{"compound": "gas-phase reaction ScBr2Cl + HCl → ScBrCl2 + HBr", "method": "ωB97X-D3(BJ)", "Sc-Cl distance (new bond in the first product) [Å]": 2.27, "Sc-Cl Mayer bond order (new bond in the first product)": 1.10, "Hirshfeld charge on the Sc in the first product [e]": 0.66, "H-Br distance (new bond in the second product) [Å]": 1.42, "H-Br Mayer bond order (new bond in the second product)": 0.99}